First-principles data

r²SCAN predicts that FeMn3Ta4 in Pmmm has a Fe-site Vzz of 1.11 ×10²¹ V/m² and an iron electric field gradient (EFG) asymmetry parameter of 0.27.

r2SCAN+U gives Cr2La2BaO7 in I4/mmm a spacing between the uppermost valence band and the next one of like spin of 0.00 eV.